Computed values

Formula & Symmetry & Case & Method & Remark & Result \\
\hline
As2MgSn & R3m, No. 160 & uniaxial [11-20] strain of +1.5%, laterally clamped & DFT-PBEsol & - & strain-induced change in total energy 1.501 meV atom⁻¹; uniaxial tensile stress (negative in compression) 1.169 GPa \\
InGaZnO4 & R3m & +2.4% biaxial strain in the (0001) plane, other dimensions held & DFT-PBE & doubtful & strain-induced change in total energy 13.72 meV atom⁻¹ \\
NbO4Zr & P-4m2, No. 115 & -1.5% biaxial (110) strain at constant perpendicular cell length & MACE-MPA-0 (machine-learned potential) & - & strain-induced change in total energy 7.148 meV atom⁻¹; average in-plane stress (tensile positive) -7.022 GPa \\
barium calcium tungstate (Ba2CaWO6) & I4/m, No. 87 & (110) in-plane biaxial strain of -1.2% & DFT-PBE & - & strain-induced change in total energy 3.547 meV atom⁻¹; average in-plane stress (tensile positive) -3.211 GPa \\